Simulation summary

PET-MAD-S 1.6 (machine-learned potential) gives AuHfPt$_{2}$ (I4/mmm) (+1% isotropic strain within the (001) plane) an elastic strain energy of 2.687 meV/atom and an average in-plane stress (σ$_{xx}$ + σ$_{yy}$)/2 (tensile > 0) of 2.583 GPa.
DFT (PBEsol) predicts that rhombohedral lanthanum iron oxide (+2.4% biaxial strain parallel to (0001), zero out-of-plane strain) (remark: doubtful) has an elastic strain energy of 14.26 meV/atom and an average in-plane stress (σ$_{xx}$ + σ$_{yy}$)/2 (tensile > 0) of 7.995 GPa.
Stillinger-Weber (force field) gives Cd$_{3}$HgSTe$_{3}$ (P3m1) (uniaxial strain ∥ [11-20]: -1%) an elastic strain energy of 0.565 meV/atom and a σ (uniaxial, tension positive) of -0.576 GPa.
DFT (PBEsol) gives AuCdNiSr (R3m) (+4.5% isotropic strain within the (11-20) plane) (remark: doubtful) an elastic strain energy of 18.38 meV/atom.
PET-MAD-S 1.6 (machine-learned potential) predicts that ordered Sc$_{0.5}$Al$_{0.5}$N (R3m) (uniaxial strain ∥ [0001]: +2%) has an elastic strain energy of 4.535 meV/atom and a σ (uniaxial, tension positive) of 6.024 GPa.
DFT (r2SCAN) predicts that AlBiGaSb (Cc) (shear strain of +4.5% between the [001] and [010] directions) has an elastic strain energy of 6.142 meV/atom and a shear stress σ$_{s}$ of 1.423 GPa.
MEAM (force field) predicts that AlN (Fm-3m) (-3% biaxial strain in the (110) plane, other dimensions held) has an elastic strain energy of 38.61 meV/atom and an average in-plane stress (σ$_{xx}$ + σ$_{yy}$)/2 (tensile > 0) of -26.29 GPa.
r²SCAN-L predicts that Sc4TiO8 (C2/m) (+1.5% biaxial strain in the (010) plane) has an elastic strain energy of 3.702 meV/atom and an average in-plane stress (σ$_{xx}$ + σ$_{yy}$)/2 (tensile > 0) of 3.859 GPa.
DFT (r2SCAN) gives bismuth indate (Pna2$_{1}$) (+2.4% isotropic strain within the (001) plane) an elastic strain energy of 9.352 meV/atom and an average in-plane stress (σ$_{xx}$ + σ$_{yy}$)/2 (tensile > 0) of 4.430 GPa.
DFT (r2SCAN) gives BaO$_{3}$Pd (P6$_{3}$mc) (uniaxial strain ∥ [11-20]: -2.4%) an elastic strain energy of 3.134 meV/atom and a σ (uniaxial, tension positive) of -2.841 GPa.
PET-MAD-S 1.6 (machine-learned potential) gives vanadium diphosphide (C2/m) (uniaxial strain ∥ [001]: -0.8%) an elastic strain energy of 0.776 meV/atom and a σ (uniaxial, tension positive) of -2.307 GPa.
BLYP predicts that wurtzite magnesium telluride (uniaxial strain ∥ [11-20]: -3%, transverse dimensions constant) has an elastic strain energy of 5.421 meV/atom and a σ (uniaxial, tension positive) of -1.604 GPa.
SevenNet-0 (machine-learned potential) predicts that Cd3ZnSeTe3 (R3m) (-2.25% biaxial strain in the (10-10) plane) has an elastic strain energy of 5.144 meV/atom and an average in-plane stress (σ$_{xx}$ + σ$_{yy}$)/2 (tensile > 0) of -1.155 GPa.
DFT (PBEsol) gives beryllium telluride (F-43m) (uniaxial strain ∥ [001]: -0.75%) an elastic strain energy of 0.349 meV/atom and a σ (uniaxial, tension positive) of -0.581 GPa.
CHGNet 0.3.0 (machine-learned potential) gives CaCu5-type Pt$_{5}$Sr (+2.4% isotropic strain within the (10-10) plane) an elastic strain energy of 11.72 meV/atom and an average in-plane stress (σ$_{xx}$ + σ$_{yy}$)/2 (tensile > 0) of 3.911 GPa.
DFT (r2SCAN) gives V2MoO8 (Cmm2) (+2% uniaxial strain along [100], other dimensions held) an elastic strain energy of 4.583 meV/atom and a σ (uniaxial, tension positive) of 5.564 GPa.
CHGNet 0.3.0 (machine-learned potential) predicts that Co$_{3}$CuTa$_{2}$ (R-3m) (shear strain of +6.75% between the [0001] and [1-100] directions) has an elastic strain energy of 8.265 meV/atom and a shear stress σ$_{s}$ of 3.242 GPa.
WC gives FeSbV (F-43m) (uniaxial strain ∥ [001]: +0.5%) an elastic strain energy of 0.257 meV/atom and a σ (uniaxial, tension positive) of 1.154 GPa.
DFT-LDA gives ordered Ba$_{0.5}$Ca$_{0.5}$As (P-6m2) (uniaxial strain ∥ [1-100]: +2%, transverse dimensions constant) an elastic strain energy of 2.862 meV/atom and a σ (uniaxial, tension positive) of 1.547 GPa.
DFT-LDA gives AsBaISr (R3m) (-0.8% isotropic strain within the (11-20) plane) an elastic strain energy of 0.901 meV/atom and an average in-plane stress (σ$_{xx}$ + σ$_{yy}$)/2 (tensile > 0) of -0.490 GPa.
GFN1-xTB (tight binding) predicts that AlB$_{3}$P$_{4}$ (Cm) (+1.6% biaxial strain parallel to (010), zero out-of-plane strain) has an elastic strain energy of 6.986 meV/atom and an average in-plane stress (σ$_{xx}$ + σ$_{yy}$)/2 (tensile > 0) of 4.729 GPa.
rigid-ion Morse (force field) predicts that ordered Mg$_{0.5}$Zn$_{0.5}$O (R3m) (+1.2% isotropic strain within the (10-10) plane) has an elastic strain energy of 1.708 meV/atom and an average in-plane stress (σ$_{xx}$ + σ$_{yy}$)/2 (tensile > 0) of 1.922 GPa.
DFT-LDA gives GeS$_{3}$Se$_{3}$Zr$_{2}$ (P3m1) (+1.5% isotropic strain within the (10-10) plane) an elastic strain energy of 2.537 meV/atom and an average in-plane stress (σ$_{xx}$ + σ$_{yy}$)/2 (tensile > 0) of 1.198 GPa.
DFT (PBEsol) gives ordered MgTe$_{0.25}$Se$_{0.75}$ (Pm-3m) (+1% isotropic strain within the (111) plane) an elastic strain energy of 1.594 meV/atom and an average in-plane stress (σ$_{xx}$ + σ$_{yy}$)/2 (tensile > 0) of 1.201 GPa.
DFT (r2SCAN) gives Sr2TaNbF14 (Pm) (+1.5% biaxial strain in the (001) plane) an elastic strain energy of 1.771 meV/atom and an average in-plane stress (σ$_{xx}$ + σ$_{yy}$)/2 (tensile > 0) of 1.400 GPa.
DFT (r2SCAN) gives stannite copper cadmium germanium selenide (I-42m) (uniaxial strain ∥ [100]: +1.6%) an elastic strain energy of 0.800 meV/atom and a σ (uniaxial, tension positive) of 0.708 GPa.
EAM (force field) predicts that L21 AlCo$_{2}$Fe (uniaxial strain ∥ [001]: -1.2%) has an elastic strain energy of 0.575 meV/atom and a σ (uniaxial, tension positive) of -1.263 GPa.
DFT (PBEsol) gives β-hafnium molybdate (-1% isotropic strain within the (001) plane) an elastic strain energy of 1.658 meV/atom and an average in-plane stress (σ$_{xx}$ + σ$_{yy}$)/2 (tensile > 0) of -2.117 GPa.
optPBE-vdW gives BaNi$_{4}$Si$_{4}$Sr$_{3}$ (I4mm) (+2.25% isotropic strain within the (100) plane) (remark: doubtful) an elastic strain energy of 4.413 meV/atom.
DFT (r2SCAN) predicts that Cd$_{3}$Mg$_{2}$S$_{3}$Se$_{2}$ (R3m) (+3% isotropic strain within the (0001) plane) has an elastic strain energy of 13.27 meV/atom and an average in-plane stress (σ$_{xx}$ + σ$_{yy}$)/2 (tensile > 0) of 2.699 GPa.
DFT-LDA predicts that BiGaO$_{4}$ (Cmmm) (shear strain of +4.5% between the [100] and [001] directions) has an elastic strain energy of 4.566 meV/atom and a shear stress σ$_{s}$ of 2.781 GPa.
CHGNet 0.3.0 (machine-learned potential) gives plumbic oxide (I4/m) (uniaxial strain ∥ [110]: -4.5%) an elastic strain energy of -0.169 meV/atom and a σ (uniaxial, tension positive) of -0.430 GPa.